Calculated properties

Compound & Symmetry & Method & Incompressibility [GPa] \\
\hline
Ni$_{5}$AlAs & P4/mmm & r2SCAN meta-GGA & 189 \\
V5Ru6Si & P2/m & r2SCAN meta-GGA & 267 \\
C20H28N4NiO14 & P-1 & r2SCAN+rVV10 & 25 \\
Sr$_{3}$Zn$_{2}$In$_{4}$ & C2/m & r2SCAN meta-GGA & 39 \\
NbRh$_{5}$Ge & P4/mmm & r2SCAN meta-GGA & 233 \\
Y2Co2SnSiC & Cm & r2SCAN meta-GGA & 111 \\
TaMoC & P4/nmm & r2SCAN meta-GGA & 291 \\
BaAuSn$_{2}$ & Cmcm & r2SCAN meta-GGA & 52 \\
Mg2HfZn3 & P4/mmm & r2SCAN meta-GGA & 74 \\
Mn3Pd4Cu & Fmmm & r2SCAN meta-GGA & 149 \\
Nb14MoIr & P4/mmm & r2SCAN meta-GGA & 193 \\
MgNi$_{3}$ & R$\bar{3}$m & r2SCAN meta-GGA & 146 \\
IrPt3Zn4 & P4/mmm & r2SCAN meta-GGA & 203 \\
CuNi$_{3}$O$_{4}$ & Cmmm & r2SCAN+U & 195 \\
Sc2Au4ZnAl & R-3m & r2SCAN meta-GGA & 124 \\
W3Ni2N & P4132 & r2SCAN meta-GGA & 327 \\